| Crystal | Symmetry | Method | Result |
|---|---|---|---|
| ZnGa2Al | P4/mmm | DFT (r2SCAN) | imaginary part of the dielectric constant due to interband transitions at 3 eV 5.7; imaginary part of the dielectric constant due to interband transitions at 5 eV 1.0 |
| LaNiIn2 | Cmcm | DFT (r2SCAN) | imaginary part of the dielectric constant due to interband transitions at 3 eV 12; imaginary part of the dielectric constant due to interband transitions at 5 eV 7.1 |
| ScAgSi | Pnma | DFT (r2SCAN) | imaginary part of the dielectric constant due to interband transitions at 3 eV 14; imaginary part of the dielectric constant due to interband transitions at 5 eV 8.1 |
| Mg3Ag2Au | P-3m1 | DFT (r2SCAN) | imaginary part of the dielectric constant due to interband transitions at 3 eV 3.5; imaginary part of the dielectric constant due to interband transitions at 5 eV 3.2 |
| MgFeRh4Al2 | P4/mmm | DFT (r2SCAN) | imaginary part of the dielectric constant due to interband transitions at 3 eV 17; imaginary part of the dielectric constant due to interband transitions at 5 eV 5.1 |
| CeSc3Ru3 | R3m | DFT (r2SCAN) | imaginary part of the dielectric constant due to interband transitions at 3 eV 22; imaginary part of the dielectric constant due to interband transitions at 5 eV 11 |
| Sc2CoSn6 | Cmmm | DFT (r2SCAN) | imaginary part of the dielectric constant due to interband transitions at 0.5 eV 75; imaginary part of the dielectric constant due to interband transitions at 0.75 eV 43; imaginary part of the dielectric constant due to interband transitions at 1 eV 22; imaginary part of the dielectric constant due to interband transitions at 1.25 eV 25; imaginary part of the dielectric constant due to interband transitions at 1.5 eV 28; imaginary part of the dielectric constant due to interband transitions at 2 eV 26 |
| Sc4BiPTe2 | P2/m | DFT (r2SCAN) | imaginary part of the dielectric constant due to interband transitions at 3 eV 11; imaginary part of the dielectric constant due to interband transitions at 5 eV 8.8 |
| YMg2Cu3 | P63/mmc | DFT (r2SCAN) | imaginary part of the dielectric constant due to interband transitions at 3 eV 10; imaginary part of the dielectric constant due to interband transitions at 5 eV 4.3 |
| Sc3Mg3PtSi2 | P-62m | DFT (r2SCAN) | imaginary part of the dielectric constant due to interband transitions at 3 eV 11; imaginary part of the dielectric constant due to interband transitions at 5 eV 9.8 |
| Ag2CdIn2 | C2/m | DFT (r2SCAN) | imaginary part of the dielectric constant due to interband transitions at 3 eV 7.1; imaginary part of the dielectric constant due to interband transitions at 5 eV 2.1 |
| Pd7BiSb2 | I4/mmm | DFT (r2SCAN) | imaginary part of the dielectric constant due to interband transitions at 0.5 eV 88; imaginary part of the dielectric constant due to interband transitions at 0.75 eV 78; imaginary part of the dielectric constant due to interband transitions at 1 eV 44; imaginary part of the dielectric constant due to interband transitions at 1.25 eV 27; imaginary part of the dielectric constant due to interband transitions at 1.5 eV 18; imaginary part of the dielectric constant due to interband transitions at 2 eV 15 |
| La2CuGa7 | P4mm | DFT (r2SCAN) | imaginary part of the dielectric constant due to interband transitions at 0.5 eV 77; imaginary part of the dielectric constant due to interband transitions at 0.75 eV 59; imaginary part of the dielectric constant due to interband transitions at 1 eV 46; imaginary part of the dielectric constant due to interband transitions at 1.25 eV 37; imaginary part of the dielectric constant due to interband transitions at 1.5 eV 32; imaginary part of the dielectric constant due to interband transitions at 2 eV 28 |
| Ta5Nb6Mo | Cmmm | DFT (r2SCAN) | imaginary part of the dielectric constant due to interband transitions at 0.5 eV 72; imaginary part of the dielectric constant due to interband transitions at 0.75 eV 24; imaginary part of the dielectric constant due to interband transitions at 1 eV 13; imaginary part of the dielectric constant due to interband transitions at 1.25 eV 11; imaginary part of the dielectric constant due to interband transitions at 1.5 eV 12; imaginary part of the dielectric constant due to interband transitions at 2 eV 16 |
| Y5In2Ge2 | Cmce | DFT (r2SCAN) | imaginary part of the dielectric constant due to interband transitions at 3 eV 11; imaginary part of the dielectric constant due to interband transitions at 5 eV 7.7 |
| YNiSn4 | Cmmm | DFT (r2SCAN) | imaginary part of the dielectric constant due to interband transitions at 0.5 eV 80; imaginary part of the dielectric constant due to interband transitions at 0.75 eV 48; imaginary part of the dielectric constant due to interband transitions at 1 eV 44; imaginary part of the dielectric constant due to interband transitions at 1.25 eV 36; imaginary part of the dielectric constant due to interband transitions at 1.5 eV 31; imaginary part of the dielectric constant due to interband transitions at 2 eV 23 |
| ZrTiSbAs | P6_3mc | DFT (r2SCAN) | imaginary part of the dielectric constant due to interband transitions at 0.5 eV 53; imaginary part of the dielectric constant due to interband transitions at 0.75 eV 40; imaginary part of the dielectric constant due to interband transitions at 1 eV 33; imaginary part of the dielectric constant due to interband transitions at 1.25 eV 25; imaginary part of the dielectric constant due to interband transitions at 1.5 eV 22; imaginary part of the dielectric constant due to interband transitions at 2 eV 18 |
| Ni2PtSn | P4/mmm | DFT (r2SCAN) | imaginary part of the dielectric constant due to interband transitions at 3 eV 12; imaginary part of the dielectric constant due to interband transitions at 5 eV 7.5 |
| Pd8Bi2S | Immm | DFT (r2SCAN) | imaginary part of the dielectric constant due to interband transitions at 0.5 eV 57; imaginary part of the dielectric constant due to interband transitions at 0.75 eV 38; imaginary part of the dielectric constant due to interband transitions at 1 eV 38; imaginary part of the dielectric constant due to interband transitions at 1.25 eV 33; imaginary part of the dielectric constant due to interband transitions at 1.5 eV 33; imaginary part of the dielectric constant due to interband transitions at 2 eV 20 |
| NaHg2 | P6/mmm | DFT (r2SCAN) | imaginary part of the dielectric constant due to interband transitions at 3 eV 11; imaginary part of the dielectric constant due to interband transitions at 5 eV 1.6 |
| Zr6CuBi2 | P-62m | DFT (r2SCAN) | imaginary part of the dielectric constant due to interband transitions at 0.5 eV 40; imaginary part of the dielectric constant due to interband transitions at 0.75 eV 30; imaginary part of the dielectric constant due to interband transitions at 1 eV 31; imaginary part of the dielectric constant due to interband transitions at 1.25 eV 27; imaginary part of the dielectric constant due to interband transitions at 1.5 eV 26; imaginary part of the dielectric constant due to interband transitions at 2 eV 22 |
| HfTi2P | Cmcm | DFT (r2SCAN) | imaginary part of the dielectric constant due to interband transitions at 3 eV 16; imaginary part of the dielectric constant due to interband transitions at 5 eV 9.3 |
| TiPd14In | P4/mmm | DFT (r2SCAN) | imaginary part of the dielectric constant due to interband transitions at 3 eV 12; imaginary part of the dielectric constant due to interband transitions at 5 eV 5.6 |
| Ti4CoCu | P4/mmm | DFT (r2SCAN) | imaginary part of the dielectric constant due to interband transitions at 0.5 eV 63; imaginary part of the dielectric constant due to interband transitions at 0.75 eV 47; imaginary part of the dielectric constant due to interband transitions at 1 eV 35; imaginary part of the dielectric constant due to interband transitions at 1.25 eV 36; imaginary part of the dielectric constant due to interband transitions at 1.5 eV 32; imaginary part of the dielectric constant due to interband transitions at 2 eV 29 |